Simulation summary

| compound | space group | system | functional | result |
|---|---|---|---|---|
| Mg2SrN2 | P4mm | -0.5% [100] uniaxial strain | B3LYP | computed minimum vertical band gap 2.870 eV |
| Ga6PAs5 | P3m1 | +1.2% biaxial strain in the (10-10) plane | PET-OMAD-S+D3(BJ) (machine-learned potential) | elastic strain energy 2.779 meV/atom; half-trace of the in-plane stress tensor (compression negative) 1.683 GPa |